DFT results

According to transition-state theory on rev-vdW-DF2//r2SCAN+rVV10, the reaction [CH3O3S]* + Hf(NMe2)4 → NMe2* + [CH3O3S]Hf(NMe2)3* (Hf(NMe2)4 = tetrakis(dimethylamido)hafnium) at a full inhibitor layer of methanesulfonic acid (bound by MeSO3H → CH3SO3* + ½ H2; 6.1 per nm²), less one molecule per cell, on W (110), bare (1.48 nm² cell, gas at 10 Pa) (remark: not checked against measurements; a lower path may exist; an unconfirmed saddle; its electronic state is in doubt; with estimated vibrations) has a log10 of the first-order rate constant for reaction of the adsorbed species, in s⁻¹, at 250 °C of -13.9.
At the transition-state theory on optB88-vdW//r2SCAN+rVV10 level, the reaction Hf(NMe2)4 → Hf(NMe2)3* + NMe2* (Hf(NMe2)4 = tetrakis(dimethylamido)hafnium) at a full inhibitor layer of thiophene (bound by thiophene → C4H4S*; 2.5 per nm²) on Ru (0001), bare (1.57 nm² cell, gas at 10 Pa) (remark: not checked against measurements; from a constrained structure, not a true saddle; with estimated vibrations) shows a log10 of the first-order rate constant for reaction of the adsorbed species, in s⁻¹, at 250 °C of -12.7.